First-principles data

[B3LYP-D4/C-PCM] TS1 (GeH2(OH)-SeGeH3 + HF, Ge–Se cleavage, GeSe cluster model, aq.), 3 further explicit waters, etchant at 1 mol/L, associative path; at this point: Ge-F forms and 2 H transfers: r(Ge–Se_leaving) = 2.561 Å, imaginary frequency (absolute value) = 546 1/cm, incipient Ge–F bond length = 2.040 Å, angle between the incoming and leaving groups at the reaction center = 178 deg
[B3LYP-D4/C-PCM] intermediate in the aqueous oxidation of the Ge-Se bond of GeH2(OH)-SeGeH3 (a cluster model of GeSe) by Br2, 3 further explicit waters, etchant at 1 mol/L, multistep oxidation; at this point: with the bond whole: r(Ge–Se_leaving) = 2.466 Å
[r2SCAN+rVV10] monolayer SiGeSeTe in the SnS structure (Si, Se above, Ge, Te below), structural relaxation initialized in a polar state (remark: not checked against measurements; another form is lower than the polar one): Ge–Se bond length at 5-coordinated Ge = 2.51 Å, length of the shortest Ge–Te bond at the 5-coordinated Ge site = 2.73 Å, max d(Ge-Te) for CN(Ge) = 5 = 3.37 Å, length of the shortest Si–Se bond at the 5-coordinated Si site = 2.53 Å, max d(Si-Se) for CN(Si) = 5 = 3.62 Å, Si–Te bond length at 5-coordinated Si = 2.67 Å